Task: estimate the PET-OMat-S (machine-learned potential) result for a neutral manganese-on-zinc antisite defect in MnZn [Pm-3m] (supercell size: 32 atoms, chemical potential limit: Mn-rich).
Answer: defect formation energy 0.5 eV

Q: What does PW91 give for a neutral copper vacancy defect in Cu<sub>2</sub>InGaO<sub>4</sub> [P-3m1] (supercell size: 32 atoms, reference: pure elements) (remark: doubtful: it includes the strain energy of another functional's geometry)?
A: The defect formation energy is 1.1 eV.

Task: estimate the DFT (PBE) result for a neutral titanium-on-zirconium antisite defect (4-fold site) in HfZr<sub>2</sub>TiO<sub>8</sub> [Pm] (supercell size: 24 atoms, reference: pure elements).
Answer: defect formation energy 1.2 eV

Q: What does PET-MAD-S 1.6 (machine-learned potential) give for a neutral phosphorus vacancy defect (4-fold site) in orthorhombic tungsten diphosphide (supercell size: 36 atoms, chemical potential limit: W-rich)?
A: The defect formation energy is 2.2 eV.

Task: estimate the DFT (PBEsol) result for a neutral hydrogen interstitial defect in layered α-lithium aluminum oxide (supercell size: 28 atoms, reference: pure elements).
Answer: defect formation energy 3.6 eV

Task: estimate the PBE+D3 result for a neutral copper interstitial defect in sinoite (disilicon dinitride oxide) (supercell size: 30 atoms, reference: pure elements) (remark: doubtful: it includes the strain energy of another functional's geometry).
Answer: defect formation energy 4.2 eV

Q: What does DFT (r2SCAN) give for a neutral beryllium vacancy defect (site 2 of 4) in CdBe<sub>4</sub>S<sub>3</sub>Se<sub>2</sub> [Cm] (supercell size: 30 atoms, reference: pure elements)?
A: The defect formation energy is 4.1 eV.

Q: What does TPSS give for a neutral boron vacancy defect (site 1 of 2) in MgHfB<sub>4</sub> [Pmmm] (supercell size: 24 atoms, reference: pure elements) (remark: doubtful: it includes the strain energy of another functional's geometry)?
A: The defect formation energy is 2.7 eV.